First-principles data

Q: What does GGA-PBEsol give for Co replacing Si at the coincidence-site interface joining the (001) face of B20 CoSi to the (0001) face of Ti (one antisite atom per 1.15 nm², matched at 6:15 surface cells, rotated by 0°, Ti strained by 3.4% and -0.5%) (remark: the same calculation in r2SCAN missed its lab check; an idealized interface, with no sites tried inside the Ti; the partner has distorted; a lower structure may exist; the interface was relaxed in a higher electronic state; the conductor would break within itself first)?
A: The change in work of separation per antisite atom after Rice and Wang, antisite on the Ti fracture surface, negative if embrittling is 0.67 eV.